First-principles data

At the ωB97X-D3(BJ) level, the gas-phase ligand exchange Ti(CH3)2Cp2 + AlH3 → TiH(CH3)2Cp + AlH2Cp shows a d(Ti–H) of the new bond in the first product of 1.71 angstrom, a Ti-H Mayer BO (bond formed, product 1) of 0.95, a q_Ti (Hirshfeld, product 1) of 0.41 e, a length of the newly formed Al–C bond in the second product of 2.23 angstrom, an Al-C Mayer BO (bond formed, product 2) of 1.88 and a charge on the aluminum centre in the second product by Hirshfeld partitioning of 0.40 e.